MoSi2 (space group I4/mmm), dissolved Sb, rich limits set by the pure elements or spontaneous vacancies, ignoring other compounds | RPBE on r2SCAN geometries (remark: not checked against measurements; may not be converged with the cell's size; this route is in doubt) | equilibrium activation energy of diffusion as an interstitial, from its most stable site (Mo-rich) 8.43 eV | equilibrium activation energy of diffusion as an interstitial, from its most stable site (Si-rich) 7.74 eV
zirconium disilicide (ZrSi₂) (space group Cmcm), Sn dissolved, Δμ_i ≤ 0 and vacancy E_f ≥ 0 as the only bounds on the rich limits, no limits from other compounds | PBEsol on r2SCAN geometries (remark: not checked against measurements) | equilibrium activation energy of diffusion as an interstitial, from its most stable site (Zr-rich) 6.23 eV | equilibrium activation energy of diffusion as an interstitial, from its most stable site (Si-rich) 5.09 eV
tantalum hemicarbide (Ta₂C) (space group P3̄m1), Ge dissolved, Δμ_i ≤ 0 and vacancy E_f ≥ 0 as the only bounds on the rich limits, no limits from other compounds | RPBE on r2SCAN geometries (remark: not checked against measurements) | equilibrium activation energy of diffusion as an interstitial, from its most stable site (Ta-rich) 5.03 eV | equilibrium activation energy of diffusion as an interstitial, from its most stable site (C-rich) 5.74 eV
HfN (space group Fm-3m), dissolved Rh, rich limits set by the pure elements or spontaneous vacancies, ignoring other compounds | RPBE on r2SCAN geometries (remark: not checked against measurements) | equilibrium activation energy of diffusion as an interstitial, from its most stable site (Hf-rich) 5.93 eV | equilibrium activation energy of diffusion as an interstitial, from its most stable site (N-rich) 6.51 eV
zirconium (Zr) (space group P6₃/mmc), Fe dissolved | PBEsol on r2SCAN geometries (remark: the same calculation in r2SCAN missed its lab check) | equilibrium activation energy of diffusion as an interstitial, from its most stable site 0.36 eV
rhodium silicide (RhSi) (space group Pnma), In dissolved, Δμ_i ≤ 0 and vacancy E_f ≥ 0 as the only bounds on the rich limits, no limits from other compounds | r²SCAN (remark: not checked against measurements) | equilibrium activation energy of diffusion as an interstitial, from its most stable site (Rh-rich) 5.49 eV | equilibrium activation energy of diffusion as an interstitial, from its most stable site (Si-rich) 4.37 eV
trinickel silicide (Ni₃Si) (space group Pm3̄m), Ag dissolved, Δμ_i ≤ 0 and vacancy E_f ≥ 0 as the only bounds on the rich limits, no limits from other compounds | optB86b-vdW on r2SCAN geometries (remark: not checked against measurements) | equilibrium activation energy of diffusion as an interstitial, from its most stable site (Ni-rich) 4.82 eV | equilibrium activation energy of diffusion as an interstitial, from its most stable site (Si-rich) 5.10 eV
divanadium nitride (V₂N) (space group P3̄1m), Sn dissolved, Δμ_i ≤ 0 and vacancy E_f ≥ 0 as the only bounds on the rich limits, no limits from other compounds | r²SCAN (remark: not checked against measurements) | equilibrium activation energy of diffusion as an interstitial, from its most stable site (V-rich) 5.30 eV | equilibrium activation energy of diffusion as an interstitial, from its most stable site (N-rich) 6.94 eV
ruthenium monosilicide (RuSi) (space group Pm3̄m), Ta dissolved, Δμ_i ≤ 0 and vacancy E_f ≥ 0 as the only bounds on the rich limits, no limits from other compounds | r²SCAN (remark: not checked against measurements; this route is in doubt) | equilibrium activation energy of diffusion as an interstitial, from its most stable site (Ru-rich) 9.30 eV | equilibrium activation energy of diffusion as an interstitial, from its most stable site (Si-rich) 9.10 eV
NiSi (space group Pnma), dissolved Be, rich limits set by the pure elements or spontaneous vacancies, ignoring other compounds | PBEsol on r2SCAN geometries (remark: not checked against measurements) | equilibrium activation energy of diffusion as an interstitial, from its most stable site (Ni-rich) 3.20 eV | equilibrium activation energy of diffusion as an interstitial, from its most stable site (Si-rich) 2.02 eV